| crystal | symmetry | system | theory | remark | result |
|---|---|---|---|---|---|
| LiSr3SbO6 | R-3c | - | r²SCAN | - | highest lattice vibrational frequency 680 cm-1; highest zone-centre LO frequency 678 cm-1; average phonon wavenumber 295 cm-1; Θ_D from the first moment of the phonon DOS 566 K; largest frequency gap in the phonon band structure 52 cm-1; zero-point energy (ZPE) 54.9 meV atom⁻¹ |
| ScAl(BO3)2 | R-3 | holes | r2SCAN+SOC | - | Seebeck coefficient (1e+18 cm⁻³ doping, 600 K) 823 uV/K; Seebeck coefficient (1e+19 cm⁻³ doping, 600 K) 624 uV/K; Seebeck coefficient (1e+20 cm⁻³ doping, 600 K) 428 uV/K; Seebeck coefficient (1e+21 cm⁻³ doping, 600 K) 245 uV/K |
| Ca3PN | Pnma | T/K = 300 | r²SCAN | - | 50% thermal conductivity accumulation frequency 67 cm-1; 90% thermal conductivity accumulation frequency 321 cm-1 |
| Pr2Tl | Pmmn | - | r²SCAN | - | Δa/a (%) per 1% ΔV/V 0.34; percentage b-axis strain at 1% volumetric strain 0.41; percentage lattice strain Δc/c at 1% volume dilatation 0.25 |
| Li16Nb2ON8 | R-3 | - | r²SCAN | - | phonon free energy at 50 K 79 meV atom⁻¹; phonon free energy at 100 K 78 meV atom⁻¹; phonon free energy at 200 K 74 meV atom⁻¹; phonon free energy at 298 K 63 meV atom⁻¹; phonon free energy at 600 K -4 meV atom⁻¹; phonon free energy at 1000 K -147 meV atom⁻¹ |
| YBiO4 | P21/c | hole-type charge carriers | r2SCAN+SOC | The undoped crystal's own electrons and holes change the coefficient by 10 μV/K or more up to 10¹⁸ per cm³ at 900 K, and the second set's often at heavier doping and lower temperature too. Those values hang on the gap, and on giving electrons and holes the same relaxation time. r2SCAN usually makes a gap too narrow. HSE06 gives these bands a gap of 2.29 eV; The holes are so heavy that they may hop rather than move in bands, which the calculation assumes | (S²σ/τ)_max at T = 300 K 10 ×10¹⁰ W/(m K² s); (S²σ/τ)_max at T = 600 K 16 ×10¹⁰ W/(m K² s); (S²σ/τ)_max at T = 900 K 18 ×10¹⁰ W/(m K² s) |
| tetragonal barium magnesium disilicate | - | Ba 3d core electrons, reference: barium, in space group 229 | r²SCAN | - | core-level binding energy referenced to the VBM 777.77 eV; BE shift -2.73 eV; initial-state contribution to the core-level shift -5.08 eV; relaxation contribution to the binding energy shift 2.35 eV |
| Mg2ZnBi2 | P3m1 | - | r2SCAN+rVV10 | has imaginary modes | largest imaginary phonon frequency -11 cm-1 |
| Li4P2S6 (lithium hexathiohypodiphosphate) | P-3m1 | mobile electrons | r2SCAN+SOC | - | (S²σ/τ)_max at T = 300 K 15 ×10¹⁰ W/(m K² s); (S²σ/τ)_max at T = 600 K 38 ×10¹⁰ W/(m K² s); (S²σ/τ)_max at T = 900 K 53 ×10¹⁰ W/(m K² s) |
| SrCrF5 | C2/c | - | r2SCAN+U | - | net magnetic moment μ 0.00 μB/atom |
| Ca6PtO8 | Fm-3m | - | r²SCAN | - | atomization energy per atom with SOC 5.45 eV/atom |
| NiCoFeO4 | Imma | at 600 K | r2SCAN+U | - | κ_L along a in a single 100 nm grain 11 W m⁻¹ K⁻¹; κ_L along b in a single 100 nm grain 9.4 W m⁻¹ K⁻¹; lattice thermal conductivity along the c axis within a single 100 nm grain 9.3 W m⁻¹ K⁻¹ |
| GaSiTe | R-3m | hole-type charge carriers | r2SCAN+SOC | The undoped crystal's own electrons and holes change the coefficient by 10 μV/K or more up to 10¹⁸ per cm³ at 900 K, and the second set's often at heavier doping and lower temperature too. Those values hang on the gap, and on giving electrons and holes the same relaxation time. r2SCAN usually makes a gap too narrow. HSE06 gives these bands a gap of 1.08 eV | Seebeck coefficient (1e+18 cm⁻³ doping, 600 K) 453 uV/K; Seebeck coefficient (1e+19 cm⁻³ doping, 600 K) 262 uV/K; Seebeck coefficient (1e+20 cm⁻³ doping, 600 K) 104 uV/K |
| CaGa2S4 | Cccm | - | r²SCAN | - | √⟨u²⟩ per Cartesian component for Ca at 0 K 0.059 angstrom; √⟨u²⟩ per Cartesian component for Ga at 0 K 0.044 angstrom; √⟨u²⟩ per Cartesian component for S at 0 K 0.053 angstrom |
| Zn2V3O8 | C2/m | - | r2SCAN+U | - | E_form -2.20 eV/atom |
| B-type aluminum metaphosphate | P21/c | T/K = 300 | r²SCAN | - | third-order anharmonic force in classically sampled thermal configurations as a percent of the harmonic force 12; percent of heat-carrying phonon scattering due to four-phonon processes 22; 100 × κ_C/(κ_P + κ_C) 16 |
| Tl2PtCl6 (thallium hexachloroplatinate) | Fm-3m | - | r2SCAN+rVV10 | - | computed smallest direct gap 1.72 eV; computed E_gap with SO coupling 1.61 eV |
| InNbO4 (indium niobate) | C2/m | T/K = 600 | r²SCAN | - | lattice thermal conductivity along the a axis 2.9 W m⁻¹ K⁻¹; lattice thermal conductivity along the b axis 4.7 W m⁻¹ K⁻¹; c-axis lattice thermal conductivity 2.6 W m⁻¹ K⁻¹ |
| RbSmP4O12 | C2/c | - | r²SCAN | - | static relative permittivity 7.0 |
| CuAlP2Se6 | R3 | - | r2SCAN+rVV10 | - | first-neighbor distance r(P–Se) 2.19 angstrom; nearest-neighbour P–P distance 2.21 angstrom; first-neighbor distance r(Cu–Se) 2.33 angstrom; first-neighbor distance r(Al–Se) 2.53 angstrom |
| In2SiS3 | P-1 | - | r2SCAN+rVV10 and r2SCAN | - | strongest infrared line wavenumber 493 cm-1; infrared intensity I_IR of the strongest IR-active phonon 670 km/mol; total intensity of the IR-active modes 2638 km/mol; largest ω_LO among the polar modes 572 cm-1 |
| La2Ti2O7 | C2/m | at 600 K | r²SCAN | - | ω at 50% κ_ph accumulation (100 nm grains) 67 cm-1; ω at 90% κ_ph accumulation (100 nm grains) 363 cm-1 |
| Ca2MgAs2 | Cmc21 | T/K = 600 | r2SCAN+rVV10 | - | 50% thermal conductivity accumulation frequency 53 cm-1; 90% thermal conductivity accumulation frequency 127 cm-1 |
| FeInTeO6 | P42nm | - | r2SCAN+U | - | root mean square atomic displacement (O, ∥ c, 298 K) 0.066 angstrom; O RMS displacement ⊥ c at 298 K 0.081 angstrom |